Calculated properties

DFT (r2SCAN) gives Mn6GeSi (P4/mmm) a plasma frequency of 3.61 eV, a rms Fermi velocity of 3.78 ×10⁵ m/s, a resistivity times mean free path of 15.0 ×10⁻¹⁶ Ω m², a lowest plasma frequency of 3.26 eV, a highest plasma frequency of 3.77 eV and a resistivity times mean free path along best axis of 13.5 ×10⁻¹⁶ Ω m².
DFT (r2SCAN) predicts that tetragonal lanthanum rhodium iridium arsenide (La₂Rh₃IrAs₄) (P4̄m2) has a plasma frequency of 3.20 eV, a rms Fermi velocity of 3.67 ×10⁵ m/s, a resistivity times mean free path of 19.1 ×10⁻¹⁶ Ω m², a lowest plasma frequency of 2.26 eV, a highest plasma frequency of 3.57 eV and a resistivity times mean free path along best axis of 15.5 ×10⁻¹⁶ Ω m².
DFT (r2SCAN) predicts that orthorhombic intermetallic Ba₃In₂Sn₉ (Immm) has a plasma frequency of 3.55 eV, a rms Fermi velocity of 6.28 ×10⁵ m/s, a resistivity times mean free path of 27.0 ×10⁻¹⁶ Ω m², a lowest plasma frequency of 2.64 eV, a highest plasma frequency of 4.52 eV and a resistivity times mean free path along best axis of 17.5 ×10⁻¹⁶ Ω m².
DFT (r2SCAN) predicts that YPdSi (Pmmn) has a plasma frequency of 3.09 eV, a rms Fermi velocity of 4.80 ×10⁵ m/s, a resistivity times mean free path of 26.2 ×10⁻¹⁶ Ω m², a lowest plasma frequency of 2.54 eV, a highest plasma frequency of 3.88 eV and a resistivity times mean free path along best axis of 17.0 ×10⁻¹⁶ Ω m².
DFT (r2SCAN) predicts that monoclinic intermetallic Au₈Al₂Bi (C2/m) has a plasma frequency of 5.27 eV, a rms Fermi velocity of 8.50 ×10⁵ m/s, a resistivity times mean free path of 16.1 ×10⁻¹⁶ Ω m², a lowest plasma frequency of 5.08 eV, a highest plasma frequency of 5.58 eV and a resistivity times mean free path along best axis of 15.0 ×10⁻¹⁶ Ω m².
DFT (r2SCAN) gives Mg8In2Sn (C2/m) a plasma frequency of 6.44 eV, a rms Fermi velocity of 9.76 ×10⁵ m/s, a resistivity times mean free path of 12.1 ×10⁻¹⁶ Ω m², a lowest plasma frequency of 6.34 eV, a highest plasma frequency of 6.60 eV and a resistivity times mean free path along best axis of 11.8 ×10⁻¹⁶ Ω m².
DFT (r2SCAN) gives ZrNi5 (P6/mmm) a plasma frequency of 4.13 eV, a rms Fermi velocity of 3.13 ×10⁵ m/s, a resistivity times mean free path of 10.1 ×10⁻¹⁶ Ω m², a lowest plasma frequency of 3.86 eV, a highest plasma frequency of 4.61 eV and a resistivity times mean free path along best axis of 7.86 ×10⁻¹⁶ Ω m².
DFT (r2SCAN) predicts that rhombohedral intermetallic MgCuAu₄Al₂ (R3̄m) has a plasma frequency of 8.23 eV, a rms Fermi velocity of 13.0 ×10⁵ m/s, a resistivity times mean free path of 9.67 ×10⁻¹⁶ Ω m², a lowest plasma frequency of 8.02 eV, a highest plasma frequency of 8.33 eV and a resistivity times mean free path along best axis of 9.40 ×10⁻¹⁶ Ω m².
DFT (r2SCAN) gives Pt4B (P4/nmm) a plasma frequency of 6.28 eV, a rms Fermi velocity of 6.30 ×10⁵ m/s, a resistivity times mean free path of 8.40 ×10⁻¹⁶ Ω m², a lowest plasma frequency of 3.78 eV, a highest plasma frequency of 7.22 eV and a resistivity times mean free path along best axis of 6.52 ×10⁻¹⁶ Ω m².
r2SCAN+rVV10 gives orthorhombic strontium scandium phosphide (Sr₂ScP₂) (Ibam) a plasma frequency of 1.22 eV, a rms Fermi velocity of 2.37 ×10⁵ m/s, a resistivity times mean free path of 89.2 ×10⁻¹⁶ Ω m², a lowest plasma frequency of 0.54 eV, a highest plasma frequency of 1.47 eV and a resistivity times mean free path along best axis of 50.8 ×10⁻¹⁶ Ω m².
DFT (r2SCAN) gives monoclinic intermetallic LaAu₁₁Zn (C2/m) a plasma frequency of 4.49 eV, a rms Fermi velocity of 7.34 ×10⁵ m/s, a resistivity times mean free path of 19.0 ×10⁻¹⁶ Ω m², a lowest plasma frequency of 3.65 eV, a highest plasma frequency of 5.16 eV and a resistivity times mean free path along best axis of 15.2 ×10⁻¹⁶ Ω m².
DFT (r2SCAN) predicts that hexagonal hafnium diboride has a plasma frequency of 4.86 eV, a rms Fermi velocity of 10.3 ×10⁵ m/s, a resistivity times mean free path of 21.9 ×10⁻¹⁶ Ω m², a lowest plasma frequency of 4.72 eV, a highest plasma frequency of 4.92 eV and a resistivity times mean free path along best axis of 21.3 ×10⁻¹⁶ Ω m².